Computed values

HSE06 gives a Zn–Sn defect pair (ZnIn–SnIn) in cubic indium(III) oxide (charge +1, spin 1/2, on the In site with 6 O at a mean 2.19 Å and the In site with 6 O at a mean 2.19 Å, about C1 symmetry, nucleus: Sn with 6 O at 2.06 to 2.14 Å, part of the defect, 5.67 Å from the atom with the most spin) (remark: a lower, rearranged state exists) a local spin population from Voronoi analysis of 0.000 electrons.
PBEsol predicts that the band of the Si-O stretch of OH bonded to Si (mixed with the motion of the slab's own bonds; the highest in wavenumber of 3 such; one mode per cell) at the reacting site after the step O-H* + Si(nPr)(OMe)3 → O-Si(OMe)3* + C3H8 on α-cristobalite SiO2(101) surface with 4.9 single silanol groups per nm² (cell covering 1.6 square nanometres) (remark: not checked against measurements; the product may have lower forms) has a per-cell infrared absorption intensity for light polarized normal to the surface of 13 km/mol.